Compound & Symmetry & System & Theory & Result \\
\hline
Ti2Nb2Ga & I4/mmm & - & r²SCAN & maximum magnetic moment on an individual atom 0.68 μB; saturation magnetization 0.25 T; magnitude of the spin polarization at the Fermi level 19 %; energy by which FM order is favored over the best competing order 6 meV per magnetic atom \\
orthorhombic Nb$_{3}$B$_{2}$C & Cmmm & - & r²SCAN & total magnetic moment per atom 0.00 μB per atom \\
trigonal CsCoFeO$_{4}$ & P31c & - & r2SCAN+U & total magnetic moment per atom 0.00 μB per atom \\
tetragonal RbCuSe & P4/nmm & - & HSE & theoretical energy band gap 1.30 eV \\
Fe3CrO6 & Pc & transition: Néel & PBE force theorem, mean field & mean-field T_N from force-theorem exchange parameters 1540 K \\
monoclinic RaCuBS$_{3}$ & C2/m & - & r²SCAN & atomic volume 24.0 Å3/atom \\
FePdF6 & P4/mmm & - & r2SCAN+U & maximum magnetic moment on an individual atom 4.05 μB; saturation magnetization 0.00 T; magnitude of the spin polarization at the Fermi level 0.0 %; energy by which FM order is favored over the best competing order -83 meV per magnetic atom \\
MgMn2As2 & P-3m1 & - & r²SCAN & ΔH$_{f}$ -0.55 eV per atom \\